First-principles data

Task: estimate the rev-vdW-DF2//r2SCAN+rVV10 result for H2S/α-cristobalite SiO2(101) with 4.9 Cl nm⁻² (associative (non-dissociative) adsorption at 0.61 nm⁻²) (remark: not checked against measurements).
Answer: ΔE_ads (negative means binding) -0.18 eV

Task: estimate the ωB97M-V//r2SCAN+rVV10 result for acetylacetone (enol) adsorbed on Ge(100)-(2×1), with one OH and one H on each dimer, and every OH on the same side of the row (associative (non-dissociative) adsorption at 0.78 nm⁻²) (remark: not checked against measurements).
Answer: ΔE_ads (negative means binding) -0.71 eV

Q: What does rev-vdW-DF2//r2SCAN+rVV10 give for XeF2 adsorbed on 4H-SiC(0001), with one H on each top Si atom (coverage 1.02 per nm², intact) (remark: not checked against measurements; at best metastable, as a reacted form is lower in r2SCAN+rVV10)?
A: The ΔE_ads (negative means binding) is -0.17 eV.

Task: estimate the optB88-vdW//rev-vdW-DF2 result for H2(ads) on C-precovered Mo(321) with an C areal density of 7.2 × 10^14 cm⁻² (lateral cell area: 1.11 nm²) (remark: the same calculation in rev-vdW-DF2 missed its lab check on clean surfaces; the surface itself rearranges).
Answer: binding energy to the surface (negative if bound) -0.45 eV

Task: estimate the ωB97M-V//r2SCAN+rVV10 result for acetic acid adsorbed on Si(100)-(2×1), with one OH and one H on each dimer, and every OH on the same side of the row (associative (non-dissociative) adsorption at 0.85 nm⁻²) (remark: not checked against measurements; at best metastable, as a reacted form is lower in r2SCAN+rVV10).
Answer: ΔE_ads (negative means binding) -0.77 eV

Q: What does r2SCAN+rVV10 give for SiH4 adsorbed on diamond(100)-(2×1) with one H on each dimer atom (associative (non-dissociative) adsorption at 0.99 nm⁻²) (remark: not checked against measurements)?
A: The ΔE_ads (negative means binding) is -0.17 eV.

Task: estimate the optB88-vdW//rev-vdW-DF2 result for H2 adspecies on the Al termination of Al3Ta(110) (remark: the same calculation in rev-vdW-DF2 missed its lab check).
Answer: binding energy to the surface (negative if bound) -0.07 eV

Task: estimate the rev-vdW-DF2//r2SCAN+rVV10 result for HCOOH adsorbed on OH-terminated amorphous InGaZnO4 (6.9 OH nm⁻²) (associative (non-dissociative) adsorption at 0.86 nm⁻²) (remark: not checked against measurements; one small patch, and a learned potential made the glass; the surface is metastable, as it has a lower form).
Answer: ΔE_ads (negative means binding) -1.02 eV